## GeCl4 adsorbed on bare Mo(110), coverage 0.89 per nm², reacted: split into Ge (on Mo) and 4 × Cl (on Mo), 4 Ge-Cl bonds opened
rev-vdW-DF2 results
shortest bond from adsorbate Ge to surface Mo: 2.52 angstrom